Relaxed structures from a DFT study of B on N's site next to Mg on B's site in BN (P63/mmc); at the measured lattice

They can include metastable forms, forms that only their symmetry keeps from distorting, and reference structures, such as a clean host or a free molecule. Many lattices were held, and may come from another functional. Learned potentials proposed many of the starting structures, and made any amorphous part.

A supercell with the defect (84 B, 1 Mg and 83 N atoms, net moment 1 μB), relaxed in HSE06:
168
Lattice="-8.764 6.5056 -6.661 -8.764 6.5056 6.661 8.764 6.5056 -6.661" pbc="T T T"
N 0.001 11.566 -11.734
B -1.254 12.294 -11.731
N -1.252 13.732 -11.693
Mg -1.194 9.38 -9.521
N -2.629 10.222 -8.554
B -3.787 9.439 -8.374
B -2.624 11.603 -8.383
B 3.745 9.331 -8.306
B -6.299 9.393 -8.295
N -5.071 10.128 -8.28
B -5.078 11.573 -8.288
N -6.328 12.29 -8.298
N -3.856 12.334 -8.283
N -1.359 12.343 -8.342
B -6.315 13.733 -8.306
B -3.829 13.759 -8.301
B -1.325 13.762 -8.344
N -5.075 14.475 -8.302
N -2.573 14.477 -8.336
B -5.053 15.914 -8.308
N -6.301 16.63 -8.311
N 2.489 10.036 -8.223
B 1.298 9.208 -8.075
B -0.157 11.625 -8.125
B 0.005 10.074 -7.708
N 6.258 5.061 -5.097
N -8.763 13.731 -5.074
B -10.016 14.426 -5.106
B -7.505 14.451 -5.055
N -7.51 15.903 -5.06
B -8.739 16.639 -5.106
N -6.259 5.061 -5.013
N -3.755 5.062 -4.99
N -1.252 5.062 -4.983
N 1.252 5.062 -4.986
N 3.755 5.061 -5.031
B -7.504 5.788 -5.032
B -5.003 5.786 -5
B -2.502 5.787 -4.991
B 0 5.786 -4.98
B 2.501 5.785 -4.991
B 5 5.787 -5.046
N -7.511 7.228 -5.012
N -5.006 7.23 -4.999
N -2.503 7.231 -4.99
N 0.001 7.231 -4.964
N 2.505 7.229 -4.962
N 5.007 7.228 -5.01
B -8.762 7.95 -5.014
B -6.256 7.952 -5.003
B -3.753 7.954 -5.001
B -1.251 7.954 -4.983
B 3.754 7.952 -4.971
B 6.258 7.951 -5.011
N -8.764 9.394 -5.004
N -6.259 9.396 -5
N -3.755 9.399 -4.999
N -1.251 9.4 -4.964
N 3.757 9.397 -4.954
B -10.016 10.114 -5.006
B -7.51 10.116 -5.004
B -5.005 10.12 -5.004
B -2.502 10.122 -4.991
N -10.016 11.562 -5.024
N -7.512 11.563 -5.014
N -5.008 11.566 -5.002
N -2.503 11.568 -4.983
B -8.762 12.276 -5.036
B -6.258 12.285 -5.012
B -3.754 12.289 -4.998
B -1.252 12.291 -4.958
N -6.26 13.734 -5.02
N -3.756 13.736 -4.993
N -1.252 13.737 -4.971
B -5.005 14.457 -5.005
B -2.503 14.459 -4.985
N -10.015 15.901 -5.011
N -5.007 15.904 -5.002
B -6.25 16.63 -5.024
B 1.252 7.953 -4.94
N 1.256 9.397 -4.9
B 0.002 10.123 -4.945
B 2.505 10.12 -4.928
N 0.001 11.571 -4.915
B -2.527 2.849 -1.68
B -0.032 2.868 -1.664
N -3.78 3.563 -1.672
N -1.286 3.582 -1.673
B -3.804 5.008 -1.664
B -1.296 5.027 -1.673
N -2.552 5.739 -1.673
N -0.052 5.761 -1.664
B -5.053 7.164 -1.669
B -2.545 7.182 -1.678
B -0.044 7.205 -1.667
N -8.809 7.927 -1.667
N -6.299 7.889 -1.675
N -3.796 7.891 -1.681
N -1.295 7.918 -1.668
N 1.2 7.944 -1.655
B -6.284 9.331 -1.685
B -3.781 9.335 -1.691
B -11.317 9.401 -1.658
B -8.798 9.363 -1.665
B -1.282 9.363 -1.68
B 1.217 9.389 -1.66
N -5.025 10.048 -1.694
N -10.049 10.089 -1.654
N -7.528 10.052 -1.673
N -2.531 10.073 -1.683
N -0.035 10.099 -1.659
B -7.514 11.486 -1.658
B -5.008 11.488 -1.699
B -2.518 11.52 -1.691
B -0.02 11.546 -1.672
B -15.044 11.571 -1.652
N -6.25 12.193 -1.692
N -3.765 12.23 -1.697
N -1.272 12.255 -1.679
B -6.23 13.627 -1.669
B -13.768 13.748 -1.654
B -3.757 13.677 -1.689
B -1.265 13.702 -1.679
N -5.003 14.389 -1.674
N -2.517 14.415 -1.683
N -15.042 14.452 -1.653
N -12.514 14.471 -1.676
N 1.207 3.601 -1.646
B -6.329 4.988 -1.58
B 1.2 5.046 -1.65
N -7.587 5.737 -1.572
N -5.068 5.716 -1.645
B -7.564 7.184 -1.647
N -12.563 10.127 -1.643
B -10.038 11.528 -1.619
B -12.541 11.57 -1.628
N -8.759 12.192 -1.612
N -13.792 12.296 -1.642
N -11.282 12.27 -1.601
B -8.758 13.626 -1.6
B -11.237 13.735 -1.619
N -7.468 14.312 -1.604
N -9.952 14.364 -1.644
B -2.506 5.772 1.628
N -5.008 7.229 1.642
N -2.505 7.225 1.581
B -3.763 7.948 1.594
N -6.261 9.398 1.646
N -3.759 9.396 1.565
B -5.016 10.123 1.613
B -2.53 10.134 1.557
N -2.504 2.889 1.663
B -3.757 3.611 1.681
N -6.259 5.061 1.714
N -3.756 5.058 1.663
B -7.512 5.785 1.721
B -5.009 5.781 1.675
N -7.511 7.231 1.693
B -8.765 7.954 1.688
B -6.262 7.953 1.662
N -11.268 9.4 1.674
N -8.764 9.399 1.677
B -12.517 10.123 1.669
B -10.016 10.123 1.676
B -7.514 10.122 1.668
N -7.536 5.773 5
B -7.526 7.219 4.999
N -8.785 7.929 4.994
